Crystal; Space group; Functional; Calculated band gap [eV]
inverse perovskite Ba3PbO; Pm-3m; mBEEF; 0.00